{"compound": "AcHg₂", "space_group": "Imma", "method": "PBEsol", "elastic shear modulus [GPa]": 19, "Young's modulus (Y) [GPa]": 50}
{"compound": "Ni₂Si₂Th", "space_group": "I4/mmm", "method": "PBEsol", "elastic shear modulus [GPa]": 80, "Young's modulus (Y) [GPa]": 207}
{"compound": "BSn₃Th₅", "space_group": "P6₃/mcm", "method": "PBEsol", "elastic shear modulus [GPa]": 48, "Young's modulus (Y) [GPa]": 121}
{"compound": "Ge₂Ni₃", "space_group": "Pnma", "method": "r2SCAN", "elastic shear modulus [GPa]": 73, "Young's modulus (Y) [GPa]": 193}
{"compound": "Ge₂Te₃", "space_group": "R3̄", "method": "r²SCAN+rVV10", "elastic shear modulus [GPa]": 11, "Young's modulus (Y) [GPa]": 27}
{"compound": "orthorhombic LaFeO3", "space_group": "Pnma", "method": "r²SCAN+U", "elastic shear modulus [GPa]": 85, "Young's modulus (Y) [GPa]": 219, "experiment": "Young's modulus = 213 GPa (ceramic)"}
{"compound": "Cs₃F₆Nb₂O₆Ta", "space_group": "Pc", "method": "r2SCAN", "elastic shear modulus [GPa]": 30, "Young's modulus (Y) [GPa]": 76}
{"compound": "AsSn₂Te", "space_group": "R3̄m", "method": "r2SCAN", "elastic shear modulus [GPa]": 21, "Young's modulus (Y) [GPa]": 55}
{"compound": "O₁₃Ti₅V₂", "space_group": "P1̄", "method": "r²SCAN+U", "elastic shear modulus [GPa]": 105, "Young's modulus (Y) [GPa]": 270}
{"compound": "NiSe₂Zn", "space_group": "Pmm2", "method": "r2SCAN", "elastic shear modulus [GPa]": 19, "Young's modulus (Y) [GPa]": 52}
{"compound": "MoO3", "space_group": "Pc", "method": "r²SCAN+U", "elastic shear modulus [GPa]": 32, "Young's modulus (Y) [GPa]": 74}
{"compound": "HgRa₂Sn", "space_group": "Amm2", "method": "r2SCAN", "elastic shear modulus [GPa]": 11, "Young's modulus (Y) [GPa]": 29}